Simulation summary

crystal	space group	system	theory	remark	result	expt.
KPtTe3	P21/c	no spin	r²SCAN	-	volume per atom 33 Å³/atom	-
TaNbMn4Sn2	P4/mmm	-	r²SCAN	-	formation energy -0.1 eV per atom	-
D8m Cr5Si3	-	(100) facet	r²SCAN	-	vacuum work function 3.9 eV	-
Mn2SnSiO6	P-1, #2	-	r2SCAN+U+rVV10	-	calculated VBM–CBM gap 1.7 eV	-
C20H18O2N4	C2/m	-	HSE06+D3	-	calculated VBM–CBM gap 1.6 eV	-
Fe2AlVO6	Pna21, #33	-	r2SCAN+U	-	theoretical density 4.59 g/cc; energy relative to competing phases 21 meV/atom	-
MnAlB3O7	Cmme, #67	-	r2SCAN+U	-	volume per atom 8 Å³/atom	-
Cd6GaCr16GeAsS31	Cm, #8	(001) facet	r²SCAN	may be polar	surface energy σ 0.8 J/m²	-
Mn4Cu	I4/mmm, #139	-	r²SCAN	-	site magnetic moment (max.) 3.76 μB; saturation magnetisation μ_0M_s 0.00 T; magnitude of the spin polarisation P at the Fermi energy 0.00 %; energy of the lowest non-ferromagnetic order relative to the ferromagnetic state -264 meV per magnetic atom	Mn0.8Cu0.2 (alloy, γ (tetragonal, fct), I4/mmm): ordered moment = 1.06 μB (for Mn, 4.2 K, neutron diffraction)
Si3B22C4	Cm	(001) surface	r²SCAN	may be polar	surface energy σ 2.6 J/m²	-
Li2V3O5	P-1, #2	-	r2SCAN+U	-	rigidity modulus 103 GPa; elastic modulus (E) 252 GPa	-
MnRhO2(SeO3)	Pna21, #33	-	r2SCAN+U+rVV10	-	magnetic moment 0.5 μ_B/atom	-
YSiB	P-6m2, #187	-	r²SCAN	-	theoretical density 4.69 g/cc; atomisation energy per atom 5.71 eV per atom; DOS(E_F) 0.16 per eV per atom	-
Zr2Mn5Sn3	Pmn21, #31	-	r²SCAN	-	volume per atom 19 Å³/atom	-
chalcopyrite-type copper iron selenide	-	(103) facet	r²SCAN	-	surface energy σ 0.6 J/m²	-
TaPt2B	P-1, #2	-	r²SCAN	-	theoretical density 18.29 g/cc; energy relative to competing phases 121 meV/atom; atomisation energy per atom 6.98 eV per atom; DOS(E_F) 0.51 per eV per atom	-
RhVS4	Pnma	-	r2SCAN+rVV10	-	formation energy -0.8 eV per atom	-
CuHfSnO5	Cc	-	r2SCAN+rVV10	-	volume per atom 12 Å³/atom	-
Mn7Ti4O18	P3, #143	-	r2SCAN+U	the magnetic order is undecided	magnetic moment 0.4 μ_B/atom	-
SrAgAuGe	Pmmn, #59	-	r²SCAN	-	formation energy -0.5 eV per atom	-
YFe2GeC	Cmcm, #63	-	r²SCAN	-	theoretical density 6.67 g/cc; energy relative to competing phases 33 meV/atom; atomisation energy per atom 5.36 eV per atom; DOS(E_F) 0.26 per eV per atom	-
NiPd4	R-3m, #166	-	r²SCAN	-	formation energy 0.0 eV per atom	-
MgAlNbWN4	Pmma, #51	-	r²SCAN	-	volume per atom 10 Å³/atom	-
La2ScNi2PtC4	P21/c	-	r²SCAN	-	volume per atom 15 Å³/atom	-